Q: What does RPBE//rev-vdW-DF2 give for NiCl adsorbed on Al/Ni-terminated NiAl(110) precovered with 12.8 H per nm² (0.94 nm² cell) (remark: the same calculation in rev-vdW-DF2 missed its lab check on clean surfaces)?
A: The formation energy (against Ni(s), HCl(g) and H2(g)) is -0.32 eV and the change in adsorption energy from the clean surface (positive if weaker) is -0.11 eV.

Task: estimate the rev-vdW-DF2 result for CH3CH2OH(ads) → CH2CH2OH(ads) + H(ads) on Ru(0001) with 1.3 nm⁻² of preadsorbed 1,5-cyclooctadiene (1.59 nm² cell, cod: 1,5-cyclooctadiene) (remark: this method missed its lab check on clean surfaces' barriers; it binds differently on the clean surface; the clean surface's cell may differ in width).
Answer: energy of the transition state less that on the clean surface, both relative to the gas 0.22 eV

Task: estimate the DFT (PBEsol) result for polar o-Hf0.5Zr0.5O2 with 3.12% of the cations replaced by Sr and 1.56% of the O sites left vacant as compensation ((111) film at +2% biaxial strain, one quasi-random Zr16Hf15SrO63 cell, uniform polarization reversal with the polar and spacer layers swapping roles) (remark: not checked against measurements; another path to the same state is lower).
Answer: switching barrier 68.9 meV per formula unit

Q: What does rev-vdW-DF2 give for cyclo[C(CH3)(SiCl3)CHCHCHCH] adsorbed on Si-terminated ZrSi2(021) (axes c < a < b)?
A: The zero-point energy change on adsorption is -0.03 eV, the net Bader charge on the adsorbate is -1.21 e, the work function change on adsorption (one adsorbate per 1.53 nm²) is -0.25 eV and the highest harmonic wavenumber of the adsorbate is 3106 cm-1.

Q: What does r²SCAN on r²SCAN+rVV10 geometries give for a C atom (bonded to 2 C and F; one of 2 alike) of intact adsorbed hexafluorobutadiene on a-Al2O3 with F coverage of 7.2 nm⁻² (coverage 0.90 per nm²) (remark: one small patch, and a learned potential made the glass; the surface is metastable, as it has a lower form)?
A: The Bader charge of C (ground state) is 0.85 e, the Bader charge of C (with the core hole, counting its charge) is -0.54 e, the adsorbate's gain of Bader electrons with the core hole (which overstates the charge transfer) is 0.06 and the range of the initial-state C 1s shifts over the like atoms (highest less lowest) is 0.31 eV.

Task: estimate the r²SCAN molecular dynamics result for a recoiling O atom in HfO2 (monoclinic baddeleyite structure, axes a < b < c, β = 99°, bonded to 3 Hf, 192-atom cell at 0 K, kicked along [0.28 -0.91 -1], 45° from pointing at a bonded neighbour, on a line that passes 0.3 Å from the O atom 2.5 Å ahead) (remark: the pseudopotentials are a few % off in the closest collision).
Answer: greatest kinetic energy of any other atom (after a recoil of 39.1 eV) 18.1 eV

Task: estimate the rev-vdW-DF2 result for SiH2I2(ads) on (Co,Si)-terminated CoSi(100) with PF3(ads) already present at 4.3 nm⁻² (1.17 nm² cell).
Answer: shortest bond from adsorbate I to surface Co 2.62 Å, longest I-Si bond length within the adsorbate 2.52 Å and Si-H bond length within the adsorbate 1.48 Å

Q: What does r2SCAN meta-GGA give for diffusion of N along the Mo(110)–TaN(0001) coincidence boundary, with Ta-terminated WC-type TaN (matched at 15:14 surface cells, rotated by 0.4°, TaN strained by 1.4% and -0.7%) (remark: this method missed its lab check; an idealized interface)?
A: The segregation energy from its most stable site in bulk Mo (negative if bound) is -2.38 eV.

Task: estimate the DFT (PBEsol) result for the band of the O-H stretch of OH bonded to Hf (the highest in wavenumber of 3 such; one mode per cell) at the reacting site before the step Hf-O-H* + Hf(NMe2)4 → Hf-O-Hf(NMe2)3* + HNMe2 (earlier: HfCl4 binds at O-H and loses Cl as HCl, then H2O replaces the grafted group's Cl with OH, releasing HCl (three times)) on Q³ α-cristobalite SiO2(101) surface (4.9 SiOH nm⁻²) (1.6 nm² cell) (remark: such values missed their lab check in r2SCAN+rVV10).
Answer: harmonic wavenumber 3828 cm-1

Task: estimate the HSE06 hybrid DFT result for an Al-site vacancy neighboring a S atom occupying a N lattice site in aluminum nitride (charge -1, spin 1/2, about C1 symmetry, nucleus: Al with 4 N at 1.87 to 1.89 Å, 1.89 Å from the atom with the most spin) (remark: the isotropic part lacks core polarization).
Answer: isotropic ²⁷Al hyperfine coupling a -25.8 MHz and axial ²⁷Al hyperfine coupling b (A∥ = a + 2b) 1.25 MHz

Q: What does r²SCAN on HSE06 geometries give for a S atom occupying an O lattice site neighboring a S atom occupying an O lattice site in β-gallium oxide in C2/m (charge +1, spin 1/2, on the O site with 3 Ga at a mean 1.91 Å and the O site with 3 Ga at a mean 1.91 Å, about Ci symmetry, nucleus: S with 3 Ga at 2.22 to 2.36 Å and 1 S at 2.44 Å, part of the defect and with the most spin, mean of 2 alike) (remark: this charge is never the stable one; the isotropic part lacks core polarization)?
A: The isotropic ³³S hyperfine coupling a is 126 MHz and the axial ³³S hyperfine coupling b (A∥ = a + 2b) is 36.4 MHz.

Task: estimate the r²SCAN+rVV10//rev-vdW-DF2 result for dissociation of adsorbed SiH4 into SiH3* and H* on Si-terminated CoSi2(111) bearing 1.3 ⁱPr-amd per nm² (1.49 nm² cell, iPr-amd: N,N'-diisopropylacetamidinate) (remark: the same calculation in rev-vdW-DF2 missed its lab check on clean surfaces' barriers).
Answer: activation barrier from the adsorbed reactant 0.40 eV, reverse activation barrier from the separately adsorbed products 1.60 eV and energy of the transition state relative to the gas-phase reactant 0.16 eV